[rev-vdW-DF2] breakdown of NH2NH already adsorbed on iridium (211) into NH2* and NH*: nitrogen–nitrogen distance in the transition structure (bond being broken) = 2.09 Å, magnitude of the TS imaginary frequency with the slab atoms held fixed = 326 1/cm, q_Bader(ads) at the TS = -0.39 e, ZPE correction to E_a,fwd = -0.16 eV
[r²SCAN + transition-state theory] vacant O site in amorphous In–Ga–Zn oxide (In:Ga:Zn = 2:3:1), N = 174 atoms, sample 6 (remark: a learned potential made the glass; not checked against measurements; a lower path may be missing): activation energy for defect diffusion (charge +2, 100–400 °C) = 1.96 eV, log₁₀(D₀ / cm² s⁻¹) for charge state +2, 100–400 °C = -0.7
[ωB97M-V//ωB97X-D3(BJ)] gaseous WF5, name: tungsten pentafluoride: W 5d character of the vertically ionized orbital = 65 %, F 2p character of the vertically ionized orbital = 29 %, weight of the vertical-ionisation hole orbital outside the span of the occupied free-atom shells = 6 %, rms radius of the orbital vacated by ionization without geometry relaxation = 1.3 Å
[r²SCAN+rVV10] vacuum-separated HfO2 (010) slab containing 6 cation planes and constructed from the non-centrosymmetric orthorhombic structure (space group Pca2_1), polar c axis, 1 × (3 O → 2 N) per 26 Å² cell on each surface (remark: not checked against measurements): projection of the mid-slab polar displacement onto its bulk direction, normalized by the bulk magnitude = 97 %, modulus of the in-plane polar displacement u_IP (cations relative to anions, slab centre) = 0.280 Å, out-of-plane polar displacement of cations relative to anions at the film centre (magnitude) = 0.000 Å
[PBEsol] K2Au3 (space group Immm), r2SCAN structure, axes a < b < c: areal ballistic conductance for transport normal to the (001) plane = 0.135 ×10¹⁵ S/m², areal ballistic conductance for transport normal to the (100) plane = 0.298 ×10¹⁵ S/m², areal ballistic conductance for transport normal to the (010) plane = 0.311 ×10¹⁵ S/m², areal ballistic conductance for transport normal to the (110) plane = 0.345 ×10¹⁵ S/m², areal ballistic conductance for transport normal to the (101) plane = 0.287 ×10¹⁵ S/m², areal ballistic conductance for transport normal to the (011) plane = 0.290 ×10¹⁵ S/m²
[HSE06 on r²SCAN+rVV10 geometries] iron-doped Hf0.5Zr0.5O2, monoclinic P21/c polymorph, 12.5% cation-site substitution, 3.12% of O sites vacant as compensation, cell and ions relaxed to zero stress, single Hf14Zr14Fe4O62 SQS cell (remark: not checked against measurements): offset of the highest occupied level from that of the polar Pca2_1 phase, aligned at the anions = -0.04 eV, CBM relative to the polar Pca21 phase's CBM, anion-aligned = 0.08 eV
[PBEsol] RuAl (space group Pm-3m), step (edge ∥ [011]) on the (100) surface (Al termination), unreconstructed, one layer high, from the vicinal (5 -1 1) surface with terraces 10.5 Å wide, third lowest-energy edge termination in PBEsol at midway chemical potentials, whose least coordinated atom is Al with 7 neighbours, with 1 fewer Al atom per period than the crystal and its terraces would have, for the Al atom with 10 neighbours within 3.09 Å: outward relaxation perpendicular to the vicinal surface relative to the bulk-terminated position = -0.08 Å, average change from bulk in the lengths of bonds to neighboring atoms = -1.1 %
[optB88-vdW//rev-vdW-DF2] WOCl3* → WOCl2* + Cl* on the Si-terminated tetragonal WSi2(112) surface (remark: this method puts whole depositions too far uphill; the surface itself rearranges): surface reaction energy ΔE, each adsorbate in its own cell = -0.74 eV
[r²SCAN-D4//ωB97X-D3(BJ)] gas-phase dissociative ionization e⁻ + SiCl(OEt) → SiCl⁺ + OEt + 2 e⁻ (remark: not checked against measurements; a structure keeps a stray imaginary mode): thermodynamic threshold (T = 0 K) = 12.02 eV
[harmonic transition-state theory on RPBE//rev-vdW-DF2] the reaction Ru(dmbd)(CO)3* → Ru(dmbd)(CO)2* + CO* on Ru(10-11), dmbd: 2,3-dimethylbutadiene (remark: it probably has a faster way to split): log₁₀ of the forward rate constant k_f (s⁻¹) at 200 °C = 13.0, log₁₀ of the forward rate constant k_f (s⁻¹) at 300 °C = 13.1, log₁₀ of the forward rate constant k_f (s⁻¹) at 400 °C = 13.1, log10 of the reverse rate coefficient in s⁻¹ per surface site at 300 °C, for unit coverages of the reacting species = 5.2, log10 of the reaction probability per incident gas molecule at 300 °C = 0.0
[RPBE//rev-vdW-DF2] C-covered Mo5Si3(110) surface with Si termination (atomic C adlayer), cell cross-section 1.01 nm^2 (remark: not checked against measurements; the surface itself rearranges): E_form per adsorbate (mean, 8.0 nm⁻², reference states CH4(g), H2(g)) = 2.62 eV, E_form per adsorbate (mean, 9.9 nm⁻², reference states CH4(g), H2(g)) = 2.65 eV, E_form per adsorbate (mean, 11.9 nm⁻², reference states CH4(g), H2(g)) = 2.75 eV, E_form per adsorbate (mean, 12.9 nm⁻², reference states CH4(g), H2(g)) = 2.80 eV
[HSE06-D3(BJ)//r²SCAN+rVV10] amorphous Si3N4 with 4.3 NH2 and 4.3 NH per nm², reaction N-H* + SiMe3(NMe2) → N-SiMe3* + HNMe2 (first ligand exchange), periodic surface cell, 1.16 nm² (remark: not checked against measurements; one patch of a glass that a learned potential made): energy of adsorption before reaction, with negative values for bound states = -0.75 eV, reaction energy ΔE, separated reactants → separated products, at the most favorable site found = -0.73 eV